Computed values

triclinic Li4H16AsP3C4O12 (P1) by SCAN+rVV10 (remark: doubtful: it includes the strain energy of another functional's geometry) => energy relative to the composition-weighted average of LiH4PCO3 and LiH4AsCO3 in their P21/c forms 0.522 meV atom⁻¹
monoclinic PdGeS2Se (C2/m) by vdW-DF-cx => conduction-band effective mass 0.33 m_e
tetragonal Ti3B2 (P4/mbm), neutral interstitial C atom (C_i), 30 atoms/cell by HSEsol => density of states within about 0.4 eV of the Fermi energy 0.630 states/eV per atom
tetragonal Ag2In2Sn (101) surface (P4/mbm), 9.1 Å thick layer by r2SCAN => nearest-neighbor distance averaged over all atoms 2.848 Å, film thickness (nucleus to nucleus) 8.411 Å, smallest interatomic separation 2.732 Å
enargite-type Cu3SbS4, Te-on-S substitution (Te_S) (site 3 of 3), 1/16 substitution by r2SCAN => density of states within about 0.4 eV of the Fermi energy 0.235 states/eV per atom
trigonal MgYAlGe2 (P3m1), Li-on-Mg substitution (Li_Mg), x_Li = 25% by r2SCAN => density of states within about 0.4 eV of the Fermi energy 0.191 states/eV per atom
Si4C3Ge (Pmn21), (100) surface, 8.0 Å film by HSE06 => ionisation energy 5.20 eV
Ti5Pd (P2/m) by EAM (force field) => compression modulus 126 GPa
rhombohedral Cu3AgIn4Te8 (R3m) by PET-MAD-S 1.6 (machine-learned potential) => Debye temperature from elastic constants 173.9 K
tetragonal Cd2SnGeAs4 (I-42m) by PBEsol (remark: without LO-TO splitting) => highest-frequency Γ mode without LO–TO splitting 257 1/cm
LaScZn4 (F-43m), neutral Zn-on-Sc antisite, 24-atom cell, from the pure elements by MS0 (remark: doubtful: it includes the strain energy of another functional's geometry) => formation energy 1.02 eV
trigonal CaIn2Ge2 (11-20) surface (P-3m1), 6.6 Å thick layer by r2SCAN => WF 4.34 eV